Compound & Case & Functional & Remark & Result \\
\hline
Al on Zr's site near the interface of amorphous ZrO2 on amorphous Al2O3 & 2.7 Å into the amorphous ZrO2 from interface 1, at a site bonded to 8 O & DFT-HSE06 & one site in one model; this method missed its lab check & isotropic 17O hyperfine splitting constant of the atom bearing the most spin density, in the 0 charge state -50.5 MHz \\
O_i near the a-Al$_{2}$O$_{3}$/a-InGa$_{3}$Zn$_{2}$O$_{8}$ interface & 0.2 Å into amorphous Al$_{2}$O$_{3}$ from interface 1, bonded to 1 Ga + 1 O at charge +1 and to 2 Ga + 1 Zn at charge -2 & DFT-HSE06 & one site in one model; its depth differs with its charge; this method missed its lab check & isotropic 17O hyperfine splitting constant of the atom bearing the most spin density, in the -1 charge state -71.8 MHz \\